First-principles data

Compound; Symmetry; Theory; Result
monoclinic Bi₃S₄Br; C2/m; HSE06 hybrid DFT; calculated E_gap 1.20 eV
cubic NiCdCs₂F₆; Fm3̄m; r2SCAN+U; calculated E_gap 4.46 eV
Hg3ZnBr4; P-1; r2SCAN+D4; average volume per atom 29.9 Å³/atom
trigonal Sn₅I₁₂; P312; HSE06 hybrid DFT; calculated minimum direct energy gap 1.02 eV
tetragonal BiCs₃O₄; I4̄2m; r2SCAN+rVV10; average volume per atom 26.6 Å³/atom
cubic UGdBa₂O₆; Fm3̄m; r2SCAN+U; E_form -3.53 eV/atom
tetragonal Al₄BAs₅; I4̄; DD-r2SCANH with spin-orbit coupling; calculated E_gap 1.96 eV
tetragonal Al₃Zr₅; I4/mcm; r2SCAN meta-GGA; "largest local moment 0.36 Bohr magnetons; saturation magnetization 0.18 T; spin polarization ratio at the Fermi energy (absolute value) 31 %; energy gain of the FM state over the most stable alternative spin configuration 0.0 meV per magnetic atom"